Calculated properties

1. LiRhPdSb [P4/nmm]: DFT-r2SCAN root-mean-square Fermi velocity 8.18 10⁵ m/s, ratio of the highest to the lowest plasma frequency 1.47